DFT results

Crystal & System & Method & Remark & ΔE$_{ads}$ (negative for stable adsorption) [eV] \\
\hline
Ir(acac)(CO)$_2$ adsorbed on Ir(111) precovered with 15.5 Zn per nm² & 1.61 nm² cell, acac: acetylacetonate & r2SCAN+rVV10//rev-vdW-DF2 & the same calculation in rev-vdW-DF2 missed its lab check on clean surfaces & -1.14 \\
N$_2$* on Ru(0001) with C5H5 preadsorbed at 1.9 nm⁻² & 1.59 nm² of surface per periodic cell & r2SCAN+rVV10//rev-vdW-DF2 & the same calculation in rev-vdW-DF2 missed its lab check on clean surfaces & -0.98 \\
CH3OH adsorbed on Mo(321) precovered with 1.2 C6H6 per nm² & 1.67 nm² cell & r2SCAN+rVV10//rev-vdW-DF2 & the same calculation in rev-vdW-DF2 missed its lab check on clean surfaces & -1.08 \\